DFT results

polar Pca2_1 Hf0.5Zr0.5O2(001) slab between the (110) faces of two molybdenum electrodes shorted together, 8 cation planes thick, ordered alloy, bcc Mo strained to fit the film, abrupt single-domain model, polarization counted from cubic fluorite, at the interface that the polarization points away from | r2SCAN+rVV10 (remark: not checked against measurements) | areal density of contacts from the film's O to the electrode's Mo 18.9 per nm² | shortest length of contacts from the film's O to the electrode's Mo 2.07 Å | mean length of contacts from the film's O to the electrode's Mo 2.19 Å | areal density of contacts from the film's Hf to the electrode's Mo 12.6 per nm² | shortest length of contacts from the film's Hf to the electrode's Mo 2.93 Å | mean length of contacts from the film's Hf to the electrode's Mo 3.41 Å